HSE06 run on TlNdTe₄ in P4/nbm (remark: 4f levels left out) finished: computed band gap = 0.58 eV
HSE06 run on Zn₂₄V₁₅SbO₆₄ in Cm finished: computed band gap = 4.33 eV
HSE06 run on ZnGeTeO₆ in P312 finished: computed band gap = 3.98 eV
HSE06 run on InSbTe3 in R3m (remark: without spin-orbit coupling) finished: computed band gap = 0.15 eV
r2SCAN run on Ca₇Cu₁₆ZnS₁₆ in C2 finished: computed band gap = 0.56 eV
HSE06+D3 run on Ge(TeO3)2 in P21/c finished: computed band gap = 5.28 eV
r2SCAN+U run on NaGdTi2O6 in Pmn21 finished: computed band gap = 2.95 eV
DD-RSH-CAM with spin-orbit coupling run on ordered BTe₀.₀₆₂₅Se₀.₉₃₇₅ in Cm finished: computed band gap = 2.90 eV
revTPSS run on Nb₆IrGa in Pm3̄ finished: computed band gap = 0.00 eV
r2SCAN+U run on KCuO in I4/mmm finished: computed band gap = 1.97 eV
HSE06 run on HgZr(AsO₄)₂ in C2/m finished: computed band gap = 4.63 eV
DD-r2SCANH with spin-orbit coupling run on cubic cadmium telluride finished: computed band gap = 1.59 eV; vs measured: band gap 1.5 eV (bulk)
HSE06 run on Ca₂TiO₄ in P4₁22 finished: computed band gap = 4.95 eV
HSE06 run on Mg₂InTaO₆ in R3 finished: computed band gap = 5.57 eV
HSE06 run on Pb₃Te₄ in R3̄m finished: computed band gap = 0.00 eV
HSE06 run on beta-Ga2Se3 in Cc finished: computed band gap = 1.94 eV; vs measured: band gap 2.04 eV (β, 77 K, indirect, electroabsorption)
DD-RSH-CAM with spin-orbit coupling run on Rb₂Pb₂Se₃ in C2/c finished: computed band gap = 1.35 eV
HSE06 run on Ag2CdSiSe3S in Cm finished: computed band gap = 1.52 eV
HSE06 run on Ca₃Cu₂Zn₂P₄ in P3̄m1 finished: computed band gap = 0.65 eV
DD-r2SCANH with spin-orbit coupling run on Mg₃Te₂Se in Cmc2₁ finished: computed band gap = 3.97 eV
DD-r2SCANH with spin-orbit coupling run on Li₁₀Zn₄O₉ in P4₂/nmc finished: computed band gap = 5.71 eV
HSE06 run on TlPrS₂ in R3̄m (remark: 4f levels left out) finished: computed band gap = 2.26 eV
r2SCAN run on Ca₆Pd₅ in C2/m finished: computed band gap = 0.00 eV
PBE0 run on orthorhombic La₂CoO₄ in Cmce finished: computed band gap = 4.25 eV
HSE06 run on Pb2SiSe4 in P21/c finished: computed band gap = 2.42 eV
HSE06 run on HgGeN2 in Pna21 finished: computed band gap = 1.20 eV
HSE06 run on titanium(IV) carbonate (Ti(CO₃)₂) in Pa3̄ finished: computed band gap = 3.88 eV
r2SCAN run on Mo₃B₄ in Immm finished: computed band gap = 0.00 eV
HSE06 run on Lu11Y12ZrO26(O2)11 in P1 finished: computed band gap = 3.27 eV
HSE06 run on Rh₃InSnSe₂ in R3̄m finished: computed band gap = 0.00 eV
DD-r2SCANH run on fergusonite erbium niobate (remark: 4f levels left out) finished: computed band gap = 6.05 eV
DD-r2SCANH with spin-orbit coupling run on K3GaTe3 in P21/c finished: computed band gap = 2.85 eV